DFT results

- tetragonal NpIr₂Si₂ (P4/nmm), (100) surface, 8.2 Å thick film: DFT-r2SCAN (remark: not the ground state) WF 4.33 eV
- tetragonal Rb₂CaCl₂I₂ (I4/mmm), (100) surface, 5.3 Å thick film: DFT-PBEsol E_vac − E_CBM 1.71 eV
- ScZr4Ru5 (P4/mmm), (110) surface, 6.8 Å film: vdW-DF-cx (remark: doubtful: it includes the strain energy of another functional's geometry) surface energy 2.69 J m-2
- tetragonal ordered Ag₂Te₀.₅Se₂.₅ (I4/m), (110) surface, 12.3 Å thick film: DFT-PBEsol WF 4.77 eV